r2SCAN+rVV10 on rev-vdW-DF2 geometries predicts that an ordered monolayer of the sulfonic acid C8H18O3S (R-SO3H → RSO3* + ½ H2, R = octyl) on bare Ir(111) surface (remark: this kind of calculation missed its lab check) has a molecular areal density of lowest energy per molecule (candidates 3.93, 4.49 and 5.24) of 4.49 molecules/nm².
BEEF-vdW on rev-vdW-DF2 geometries predicts that an ordered monolayer of the alkene C9H10 (Si-H* + R-CH=CH2 → Si-CH2CH2R*, R = benzyl) on Si(111), with one H on each top Si atom (remark: this kind of calculation missed its lab check) has a molecular areal density of lowest energy per molecule (candidates 3.13, 3.91 and 5.21) of 3.13 molecules/nm².
r2SCAN+rVV10 on rev-vdW-DF2 geometries gives an ordered monolayer of the alcohol C18H38O (R-OH → RO* + H*, R = octadecyl, H* on a surface anion) on clean rutile GeO2 (110) surface (remark: this kind of calculation missed its lab check; sensitive to the slab's thickness; at one density or more, protons moved, so the layer isn't quite the equation's product) a molecular areal density of lowest energy per molecule (candidates 2.8, 3.74 and 4.2) of 2.80 molecules/nm².
r2SCAN+rVV10 on rev-vdW-DF2 geometries predicts that an ordered monolayer of C6H6O (R-OH → RO* + ½ H2, R = phenyl) on pristine (100) face of TiN (remark: this kind of calculation missed its lab check; at one density or more, a ring has leant over, and binds through its carbons) has a molecular areal density of lowest energy per molecule (candidates 3.2, 3.74 and 4.48) of 3.20 molecules/nm².
BEEF-vdW on rev-vdW-DF2 geometries predicts that an ordered monolayer of the thiol C12H26S (R-SH → RS* + ½ H2, R = dodecyl) on bare WC(0001), ending in W (remark: this kind of calculation missed its lab check) has a molecular areal density of lowest energy per molecule (candidates 3.9, 4.55 and 5.47) of 3.90 molecules/nm².
rev-vdW-DF2 gives an ordered monolayer of the amine C10H6F17N (R-NH2 → RNH2*, R = 1H,1H,2H,2H-perfluorodecyl) on bare MgO(100) (remark: this kind of calculation missed its lab check) a molecular areal density of lowest energy per molecule (candidates 2.84, 3.25 and 3.79) of 2.84 molecules/nm².
r2SCAN+rVV10 on rev-vdW-DF2 geometries predicts that an ordered monolayer of the phosphonic acid C11H23O3P (R-PO(OH)2 → RPO3H* + ½ H2, R = undec-10-enyl) on bare W(110) surface (remark: this kind of calculation missed its lab check) has a molecular areal density of lowest energy per molecule (candidates 3.54, 4.04 and 4.72) of 4.72 molecules/nm².
BEEF-vdW on rev-vdW-DF2 geometries gives an ordered monolayer of the amine C12H27N (R-NH2 → RNH2*, R = dodecyl) on bare Ag(111) surface (remark: this kind of calculation missed its lab check; at one density or more, not every molecule is bonded to the surface) a molecular areal density of lowest energy per molecule (candidates 3.97, 4.63 and 5.56) of 5.56 molecules/nm².
rev-vdW-DF2 gives an ordered monolayer of the sulfonic acid C4H10O3S (R-SO3H → RSO3* + H*, R = butyl, H* on a surface anion) on clean rutile TiO2 (110) surface (remark: this kind of calculation missed its lab check; sensitive to the slab's thickness; at one density or more, not every molecule is bonded to the surface; at one density or more, protons moved, so the layer isn't quite the equation's product) a molecular areal density of lowest energy per molecule (candidates 2.61, 3.49 and 5.23) of 2.61 molecules/nm².
optB88-vdW on rev-vdW-DF2 geometries predicts that an ordered monolayer of the alcohol C8H18O (R-OH → RO* + ½ H2, R = octyl) on bare Cu(100) surface (remark: this kind of calculation missed its lab check) has a molecular areal density of lowest energy per molecule (candidates 3.94, 4.51 and 5.26) of 5.26 molecules/nm².
rev-vdW-DF2 predicts that an ordered monolayer of C6H6O (R-OH → RO* + H*, R = phenyl, H* on a surface anion) on bare wurtzite ZnO(10-10) (remark: this kind of calculation missed its lab check) has a molecular areal density of lowest energy per molecule (candidates 2.39, 2.98 and 3.98) of 2.98 molecules/nm².
optB88-vdW on rev-vdW-DF2 geometries predicts that an ordered monolayer of the carboxylic acid C13H10O2 (R-COOH → RCOO* + ½ H2, R = biphenyl-4-yl) on bare Pt(111) surface (remark: this kind of calculation missed its lab check) has a molecular areal density of lowest energy per molecule (candidates 3.75, 4.28 and 5) of 5.00 molecules/nm².
optB88-vdW on rev-vdW-DF2 geometries gives an ordered monolayer of the thiol C12H26S (R-SH → RS* + ½ H2, R = dodecyl) on bare β-Mo2N-type tetragonal W2N(001) (remark: this kind of calculation missed its lab check) a more stable of the coverages 3.64 and 5.46 by energy per molecule of 5.46 molecules/nm².
optB88-vdW on rev-vdW-DF2 geometries predicts that an ordered monolayer of the phosphonic acid C8H19O3P (R-PO(OH)2 → RPO3H* + ½ H2, R = octyl) on clean Ta-terminated θ-TaN(0001) (remark: this kind of calculation missed its lab check; at one density or more, a head's P has sunk onto the metal, so it's no plain phosphonate; at one density or more, a packing that reacted further is lower, so the layer may not last; at one density or more, a proton has passed between the heads, so the equation gives their average form) has a molecular areal density of lowest energy per molecule (candidates 3.36, 3.84 and 4.48) of 3.84 molecules/nm².
rev-vdW-DF2 predicts that an ordered monolayer of the sulfonic acid C4H10O3S (R-SO3H → RSO3* + ½ H2, R = butyl) on bare Ni(111) surface (remark: this kind of calculation missed its lab check) has a molecular areal density of lowest energy per molecule (candidates 3.21, 3.85 and 4.81) of 3.21 molecules/nm².
rev-vdW-DF2 gives an ordered monolayer of the thiol C10H5F17S (R-SH → RS* + ½ H2, R = 1H,1H,2H,2H-perfluorodecyl) on bare CoSi2(111), ending in a Si-Co-Si trilayer (remark: this kind of calculation missed its lab check) a molecular areal density of lowest energy per molecule (candidates 2.34, 2.73 and 3.28) of 2.73 molecules/nm².